DFT results

HSE06 gives an interstitial lithium atom neighboring a substitutional indium impurity at the hafnium site (Li_i–In_Hf) in m-hafnium(IV) oxide (most stable configuration of each charge state) (remark: not checked against measurements) a lowest principal elastic dipole moment at charge 0 (positive sign: defect expands the lattice) of 2.3 eV, a middle principal value of the elastic dipole tensor P_ij at q = 0 (positive = expands the crystal) of 4.6 eV and a largest eigenvalue of the defect force-dipole tensor at charge 0 (positive when the defect expands the lattice) of 10.9 eV.
r²SCAN gives As on Ga's site next to Mg on Ga's site in zinc-blende GaAs (F-43m) (in its lowest form at each charge) a lowest principal elastic dipole moment at charge 0 (positive sign: defect expands the lattice) of 5.0 eV, a middle principal value of the elastic dipole tensor P_ij at q = 0 (positive = expands the crystal) of 7.0 eV and a largest eigenvalue of the defect force-dipole tensor at charge 0 (positive when the defect expands the lattice) of 7.8 eV.
HSE06 gives C on N's site next to Mg on Si's site in β-Si3N4 (P63/m) (in its lowest form at each charge) (remark: the pair may not be bound; the supercell may bias an open shell's anisotropy; not checked against measurements) a lowest principal value of the elastic dipole tensor for q = -2, E_F = E_VBM (positive = expansive) of 15.4 eV, an intermediate principal double-force moment of the defect (elastic dipole, positive = expansive), charge -2, Fermi level at the top of the valence band of 21.9 eV and a largest elastic dipole eigenvalue at charge -2, Fermi energy at the valence-band maximum (positive if the lattice expands) of 28.0 eV.
DD-r2SCAN gives an oxygen vacancy neighboring a substitutional yttrium impurity at the hafnium site (VO–YHf) in hafnium(IV) silicate (I41/amd, no. 141) (most stable configuration of each charge state) (remark: not checked against measurements) a lowest principal value of the elastic dipole tensor for q = +1, E_F = E_VBM (positive = expansive) of 6.4 eV, an intermediate principal double-force moment of the defect (elastic dipole, positive = expansive), charge +1, Fermi level at the top of the valence band of 11.2 eV and a largest elastic dipole eigenvalue at charge +1, Fermi energy at the valence-band maximum (positive if the lattice expands) of 20.4 eV.